Calculated properties

r2SCAN predicts that Ti8Nb2Os (C2/m, no. 12) (remark: the magnetic order is undecided) has a magnetic moment of 0.0 μB/atom.
r2SCAN gives Ag2HgSnSeS3 (Cm, no. 8) a magnetic moment of 0.0 μB/atom.